Simulation summary

BaInGa in P-6m2 by r2SCAN → average atomic basin volume of barium from Bader analysis 31.1 Å^3, average atomic basin volume of indium from Bader analysis 35.5 Å^3, average atomic basin volume of gallium from Bader analysis 31.4 Å^3
GaZn5Cu4 in #12 by r2SCAN → average atomic basin volume of copper from Bader analysis 12.8 Å^3, average atomic basin volume of zinc from Bader analysis 14.2 Å^3, average atomic basin volume of gallium from Bader analysis 14.8 Å^3
Sn2Cs2Se5 in #15 by r2SCAN+rVV10 → average atomic basin volume of cesium from Bader analysis 37.0 Å^3, average atomic basin volume of tin from Bader analysis 19.6 Å^3, average atomic basin volume of selenium from Bader analysis 37.1 Å^3
Rh7Lu4Ge6 in #229 by r2SCAN → average atomic basin volume of lutetium from Bader analysis 13.3 Å^3, average atomic basin volume of rhodium from Bader analysis 18.1 Å^3, average atomic basin volume of germanium from Bader analysis 16.9 Å^3
MnVSe4 in C2/m by r2SCAN+rVV10 → average atomic basin volume of manganese from Bader analysis 10.2 Å^3, average atomic basin volume of vanadium from Bader analysis 9.9 Å^3, average atomic basin volume of selenium from Bader analysis 26.1 Å^3
OsCs2Cl4F2 in #139 by r2SCAN+rVV10 → average atomic basin volume of cesium from Bader analysis 36.4 Å^3, average atomic basin volume of osmium from Bader analysis 13.0 Å^3, average atomic basin volume of chlorine from Bader analysis 29.8 Å^3, average atomic basin volume of fluorine from Bader analysis 17.5 Å^3
ScPSe2S2 in #2 by r2SCAN+rVV10 → average atomic basin volume of scandium from Bader analysis 10.8 Å^3, average atomic basin volume of phosphorus from Bader analysis 12.4 Å^3, average atomic basin volume of selenium from Bader analysis 32.1 Å^3, average atomic basin volume of sulfur from Bader analysis 27.3 Å^3
Pt2Sb in #36 by r2SCAN → average atomic basin volume of platinum from Bader analysis 18.9 Å^3, average atomic basin volume of antimony from Bader analysis 17.4 Å^3
AlAg2Sc in #194 by r2SCAN → average atomic basin volume of scandium from Bader analysis 12.0 Å^3, average atomic basin volume of silver from Bader analysis 24.4 Å^3, average atomic basin volume of aluminum from Bader analysis 13.6 Å^3
SrCuS2O8 in #2 by r2SCAN+U → average atomic basin volume of strontium from Bader analysis 17.0 Å^3, average atomic basin volume of copper from Bader analysis 9.1 Å^3, average atomic basin volume of sulfur from Bader analysis 3.4 Å^3, average atomic basin volume of oxygen from Bader analysis 13.5 Å^3
TlScI4 in C2/m by r2SCAN+rVV10 → average atomic basin volume of thallium from Bader analysis 33.6 Å^3, average atomic basin volume of scandium from Bader analysis 11.6 Å^3, average atomic basin volume of iodine from Bader analysis 47.3 Å^3
Pt3Ni3Co2 in #71 by r2SCAN → average atomic basin volume of cobalt from Bader analysis 10.2 Å^3, average atomic basin volume of nickel from Bader analysis 10.1 Å^3, average atomic basin volume of platinum from Bader analysis 16.6 Å^3
rock-salt magnesium selenide in #225 by r2SCAN → average atomic basin volume of magnesium from Bader analysis 6.1 Å^3, average atomic basin volume of selenium from Bader analysis 34.9 Å^3
CoMg15 in #187 by r2SCAN → average atomic basin volume of magnesium from Bader analysis 14.9 Å^3, average atomic basin volume of cobalt from Bader analysis 60.5 Å^3
BiSnY in #63 by r2SCAN+rVV10 → average atomic basin volume of yttrium from Bader analysis 17.7 Å^3, average atomic basin volume of tin from Bader analysis 33.7 Å^3, average atomic basin volume of bismuth from Bader analysis 32.1 Å^3
C16H8O10V2 in #98 by r2SCAN+rVV10 → average atomic basin volume of vanadium from Bader analysis 7.9 Å^3, average atomic basin volume of hydrogen from Bader analysis 5.8 Å^3, average atomic basin volume of carbon from Bader analysis 9.5 Å^3, average atomic basin volume of oxygen from Bader analysis 15.7 Å^3
UTl2RbI8 in #2 by r2SCAN+U → average atomic basin volume of rubidium from Bader analysis 31.8 Å^3, average atomic basin volume of thallium from Bader analysis 37.5 Å^3, average atomic basin volume of uranium from Bader analysis 20.8 Å^3, average atomic basin volume of iodine from Bader analysis 53.6 Å^3
GaPSeS3 in #1 by r2SCAN → average atomic basin volume of gallium from Bader analysis 13.2 Å^3, average atomic basin volume of phosphorus from Bader analysis 11.6 Å^3, average atomic basin volume of selenium from Bader analysis 31.6 Å^3, average atomic basin volume of sulfur from Bader analysis 28.9 Å^3
CoSbSe in #198 by r2SCAN → average atomic basin volume of cobalt from Bader analysis 12.2 Å^3, average atomic basin volume of antimony from Bader analysis 21.1 Å^3, average atomic basin volume of selenium from Bader analysis 20.9 Å^3
CrMoSi4 in #123 by r2SCAN → average atomic basin volume of molybdenum from Bader analysis 14.0 Å^3, average atomic basin volume of chromium from Bader analysis 10.3 Å^3, average atomic basin volume of silicon from Bader analysis 12.7 Å^3
Bi2InMg in #123 by r2SCAN+rVV10 → average atomic basin volume of magnesium from Bader analysis 7.8 Å^3, average atomic basin volume of indium from Bader analysis 27.3 Å^3, average atomic basin volume of bismuth from Bader analysis 38.1 Å^3
PtSrF6 in #166 by r2SCAN → average atomic basin volume of strontium from Bader analysis 16.6 Å^3, average atomic basin volume of platinum from Bader analysis 12.4 Å^3, average atomic basin volume of fluorine from Bader analysis 12.9 Å^3
Al2ZnTe2Se2 in #1 by r2SCAN+rVV10 → average atomic basin volume of zinc from Bader analysis 15.8 Å^3, average atomic basin volume of aluminum from Bader analysis 7.3 Å^3, average atomic basin volume of tellurium from Bader analysis 43.1 Å^3, average atomic basin volume of selenium from Bader analysis 36.4 Å^3
Ag4Cu2Sr3 in #12 by r2SCAN → average atomic basin volume of strontium from Bader analysis 20.3 Å^3, average atomic basin volume of copper from Bader analysis 23.7 Å^3, average atomic basin volume of silver from Bader analysis 29.5 Å^3
Ni12Y2P7 in #147 by r2SCAN → average atomic basin volume of yttrium from Bader analysis 13.4 Å^3, average atomic basin volume of nickel from Bader analysis 10.8 Å^3, average atomic basin volume of phosphorus from Bader analysis 14.6 Å^3
Au10AgSr in #47 by r2SCAN → average atomic basin volume of strontium from Bader analysis 18.9 Å^3, average atomic basin volume of silver from Bader analysis 21.5 Å^3, average atomic basin volume of gold from Bader analysis 20.6 Å^3
TiVAu in P4/nmm by r2SCAN → average atomic basin volume of titanium from Bader analysis 11.4 Å^3, average atomic basin volume of vanadium from Bader analysis 15.8 Å^3, average atomic basin volume of gold from Bader analysis 21.3 Å^3
PdVZr2N in #123 by r2SCAN → average atomic basin volume of zirconium from Bader analysis 14.0 Å^3, average atomic basin volume of vanadium from Bader analysis 12.8 Å^3, average atomic basin volume of palladium from Bader analysis 26.4 Å^3, average atomic basin volume of nitrogen from Bader analysis 11.3 Å^3
SrTl2O4 in #62 by r2SCAN → average atomic basin volume of thallium from Bader analysis 15.9 Å^3, average atomic basin volume of strontium from Bader analysis 16.0 Å^3, average atomic basin volume of oxygen from Bader analysis 13.5 Å^3
BaMg5Ag2 in Immm by r2SCAN → average atomic basin volume of barium from Bader analysis 30.9 Å^3, average atomic basin volume of magnesium from Bader analysis 14.3 Å^3, average atomic basin volume of silver from Bader analysis 51.3 Å^3
FeErC2 in #38 by r2SCAN → average atomic basin volume of erbium from Bader analysis 13.8 Å^3, average atomic basin volume of iron from Bader analysis 12.1 Å^3, average atomic basin volume of carbon from Bader analysis 11.0 Å^3
LaGeBi in Cmcm by r2SCAN+rVV10 → average atomic basin volume of lanthanum from Bader analysis 23.9 Å^3, average atomic basin volume of germanium from Bader analysis 28.2 Å^3, average atomic basin volume of bismuth from Bader analysis 32.8 Å^3